DFT results

Q: What does RPBE give for Ti (Si site) at the Si-term. CoSi2(111)/Si-term. 3C-SiC(111) coincidence interface (area per solute 1.10 nm², supercell with 9:13 surface cells, rotation angle 13.9°, in-plane strains in SiC of 1.5% and 1.5%) (remark: not checked against measurements; an idealized interface, with no sites tried inside the SiC)?
A: The min E_seg vs. substitutional solute in bulk CoSi2 (E_seg < 0: segregation favored) is -0.58 eV.

Q: What does RPBE give for substitutional Cu on the Si site at the Si-terminated CoSi2(111)/N-terminated WC-type TaN(0001) coincidence interface (area per solute 0.86 nm², supercell with 7:12 surface cells, rotation angle 10.9°, in-plane strains in TaN of -2.2% and -2.2%) (remark: not checked against measurements; an idealized interface, with no sites tried inside the TaN; a lower structure may exist; the clean interface may be only metastable)?
A: The min E_seg vs. substitutional solute in bulk CoSi2 (E_seg < 0: segregation favored) is -1.01 eV.

Task: estimate the r²SCAN result for Mn-for-Co substitution at the Σ5 (310)[001] STGB of fluorite CoSi2 (1 solute atom per 0.89 nm²) (remark: not checked against measurements).
Answer: min E_seg vs. substitutional solute in bulk CoSi2 (E_seg < 0: segregation favored) -1.51 eV